First-principles data

With r²SCAN molecular dynamics, we obtain for a recoiling N atom in BN (hexagonal BN structure, bonded to 3 B, 192-atom cell at 0 K, at r2SCAN+rVV10's lattice, kicked along [0.16 -1 0.84 0.47], 60° from pointing at a bonded neighbour, on a line that passes 1.0 Å from the N atom 4.2 Å ahead, one trajectory after a recoil of 24.8 eV) a PKA displacement magnitude Δr(t = 27.23 fs) of 2.90 Å, a PKA displacement magnitude Δr(t = 39.53 fs) of 3.38 Å, a PKA displacement magnitude Δr(t = 60.14 fs) of 4.00 Å, a PKA displacement magnitude Δr(t = 86.36 fs) of 3.92 Å and a PKA displacement magnitude Δr(t = 132.57 fs) of 3.71 Å.